{"compound": "Ga3AsP2O12", "space_group": "C2", "system": "+0.8% biaxial strain in the (100) plane", "method": "r2SCAN", "total (electronic + ionic) dielectric constant": 5.7}
{"compound": "tetragonal Ba2PbO4", "space_group": "I4/mmm, no. 139", "system": "in the unit cell of Ba2HfO4", "method": "PBEsol", "total (electronic + ionic) dielectric constant": 20.2}
{"compound": "zinc-blende GaP", "space_group": "F-43m, no. 216", "system": "in the unit cell of AlP", "method": "LDA", "total (electronic + ionic) dielectric constant": 12.9, "experiment": "unstrained GaP (zincblende, F-43m): static permittivity = 11.1 (300 K)"}
{"compound": "monoclinic InAl3P2As2", "space_group": "Pm, no. 6", "system": "(001) biaxial strain, ε = +1.6%", "method": "PBE", "remark": "doubtful", "total (electronic + ionic) dielectric constant": 12.5}